crystal  space group  case  theory  remark  γ_surf [J/m^2]
SrGaSnH  P3m1  (0001) face  r2SCAN+rVV10  may be polar  0.84
CaLaPd  Cmcm  (010) face  r2SCAN+rVV10  -  0.54
Zn2Ni3SnO8  C2/m  (11-2) face  DFT (r2SCAN)  -  1.32
Ca3YPt4  I4/mmm  (100) face  DFT (r2SCAN)  -  0.92
NdMg12  I4/mmm  (112) surface  DFT (r2SCAN)  -  0.84
K4CdAs2  R-3m  (10-17) surface  r2SCAN+rVV10  -  0.32
Sn3Ge  P-4m2  (112) surface  r2SCAN+rVV10  -  0.86
AgSbTeO6  P-31c  (0001) face  DFT (r2SCAN)  may be polar  0.66
BaPd3Ag2  P6/mmm  (11-20) face  DFT (r2SCAN)  -  1.09
Y4IrCu3  Im-3m  (321) face  DFT (r2SCAN)  -  1.23
Sr4Zr3TiO12  P21  (110) face  DFT (r2SCAN)  -  1.30
W24Mo7Sn  Fm-3m  (211) face  DFT (PBEsol)  -  3.52
Bi3SbSe6  P21/m  (10-2) surface  r2SCAN+rVV10  -  0.24
mercurous azide  P21/c  (10-1) face  r2SCAN+rVV10  -  0.25
PbSe2  I4/mcm  (001) surface  DFT (PBEsol)  -  0.29
SrAl2Te2Se2  Cccm  (011) face  r2SCAN+rVV10  -  0.30
Sc3Si5  P-62m  (11-20) face  r2SCAN+rVV10  -  1.41
CsSb2F7  C2/c  (11-1) face  DFT (r2SCAN)  -  0.13
LiNdSn2O6  Pmc21  (211) face  DFT (r2SCAN)  may be polar  1.59
RbMo3Te3  P63/m  (31-40) face  RPBE  perhaps lowered by a distortion  0.11
ScIn2Sn  P4/mmm  (001) face  DFT (r2SCAN)  -  0.61
BaCuAs2  Cmcm  (110) face  r2SCAN+rVV10  -  0.80
YNiIn  P-62m  (20-21) face, no spin  DFT (r2SCAN)  -  1.26
In6Te7  P21/m  (001) surface  r2SCAN+rVV10  -  0.28